Simulation summary

vdW-DF3-opt2 run on BaAsSi (space group P-6m2) finished: formation enthalpy = -0.56 eV atom⁻¹
r2SCAN+D3(BJ) run on PtS4Se2Zr2 (space group P3m1) (remark: without LO-TO splitting) finished: top zone-centre optical mode = 347 cm^-1
PET-MAD-S 1.6 (machine-learned potential) run on AsGe2Hg2P3 (space group C2) finished: formation enthalpy = -0.01 eV atom⁻¹
PBEsol run on F2OSe2Sr2Zn2 (space group I4/mmm) finished: formation enthalpy = -2.17 eV atom⁻¹
PBEsol run on DyNaS2 (space group R-3m), under biaxial strain of +2% in the (11-20) plane finished: crystal density = 4.572 g/cm³, average distance from each atom to its closest neighbor = 2.771 Å, shortest Dy–neighbor distance in the first coordination shell = 2.720 Å, d_max from Dy to its first coordination shell = 2.746 Å
HSE06 run on CuHfSc4 (space group P4/mmm) (remark: doubtful: it includes the strain energy of another functional's geometry) finished: formation enthalpy = -0.06 eV atom⁻¹
r2SCAN+rVV10 run on AlCuRu2 (space group P4mm) finished: atomic volume = 12.9 Å³/atom
PBEsol run on CoAu2CuSn2 (space group Immm), +1.5% uniaxial strain along [100] (remark: not the ground state) finished: lowest q = 0 optical phonon frequency ν_opt (minus sign if imaginary) = 56.74 cm^-1